DFT results

formula	symmetry	system	theory	result
Sn3S3Se2Te	P3m1	-	rVV10	density of states within about 0.2 eV of the Fermi level 0.234 states/eV per atom; shear modulus (Hill average) 14.46 GPa; Young's modulus (Hill average) 37.85 GPa; elastic constant C11 81.28 GPa; elastic constant C12 31.94 GPa; elastic constant C13 18.95 GPa
permingeatite (Cu3SbSe4)	-	-	r2SCAN+SOC	density of states within about 0.2 eV of the Fermi level 0.253 states/eV per atom
Ba-Mg-Pd-Zn compound BaMgPd2Zn2	P-3m1	+1% biaxial strain parallel to (11-20), zero out-of-plane strain	HSE	density of states within about 0.2 eV of the Fermi level 0.339 states/eV per atom; energy relative to the unstrained cell 1.515 meV/atom; mean in-plane stress, positive in tension 1.099 GPa
hexagonal tricobalt nitride	-	+1.5% strain along [0001], no Poisson relaxation	rMGGAC	density of states within about 0.2 eV of the Fermi level 0.656 states/eV per atom; spin polarisation near the Fermi level -2.72 %; largest spin moment on one atom 1.628 μB
ZrNbZn6	P4/mmm	-	TPSS	density of states within about 0.2 eV of the Fermi level 0.512 states/eV per atom
V-Pt-Cd compound V6PtCd	Pm-3	-	HSE	density of states within about 0.2 eV of the Fermi level 0.819 states/eV per atom
La2TiNbGe2	P-4m2	-1% biaxial strain in the (001) plane	r²SCAN	density of states within about 0.2 eV of the Fermi level 0.800 states/eV per atom; energy relative to the unstrained cell 2.286 meV/atom; mean in-plane stress, positive in tension -1.568 GPa
Mo2Cr3Fe	R-3m	at 8 GPa	r²SCAN	density of states within about 0.2 eV of the Fermi level 1.310 states/eV per atom